Calculated properties

Within DFT-PBE, Ga3PAs2 (Cm) (+2% uniaxial strain along [010]) is found to have a lattice parameter a of 6.896 Å, a unit-cell parameter b of 12.25 Å, a cell length c of 6.897 Å, a volumetric mass density of 4.702 g/cm^3, an average nearest-neighbor distance of 2.431 Å and a minimum first-shell distance around As of 2.456 Å.
Within DFT-PBE, beta-silicon nitride (uniaxial strain ε = +1% along [0001]) is found to have a lattice parameter a of 7.647 Å, a cell length c of 2.955 Å, a volumetric mass density of 3.114 g/cm^3, an average nearest-neighbor distance of 1.744 Å, a minimum first-shell distance around Si of 1.742 Å and a first-shell Si bond distance (max.) of 1.756 Å. When unstrained Si3N4 (β, P63/m) is measured, a = 7.595, c = 2.902 Å (X-ray diffraction) and the density is 3.187 g/cm³ (X-ray density).